First-principles data

DFT (PBEsol) gives CdAgCsS2 (I-4m2) a hole effective mass (harmonic mean over directions) of 0.595 m0, an arithmetic mean of the Voigt and Reuss shear moduli of 15.69 GPa, a Young's modulus (Voigt–Reuss–Hill average) of 40.38 GPa, an elastic stiffness c11 of 70.32 GPa and an elastic stiffness c12 of 16.41 GPa.